Simulation summary

According to r2SCAN on r2SCAN+rVV10 geometries, a surface Ru atom (bonded to 9 Ru, and to Cl of the adsorbate; 1.2 Å below the adsorbate-free surface's top heavy atom; one of 3 alike) beside intact adsorbed TiCl4 on 0.25 ML O(hcp)/Ru(0001)-(2×2) (coverage 0.99 per nm²) (remark: partly dissociated, with a bond stretched by over 18%; at best metastable, as a reacted form is lower; a bond of the surface opens) has a Bader effective charge of ruthenium in the ground state of 0.13 e, a q_Bader(Ru) with the core hole (hole charge included) of -0.17 e and an initial-state Ru 3d5/2 CLS range over like atoms (max − min) of 0.30 eV.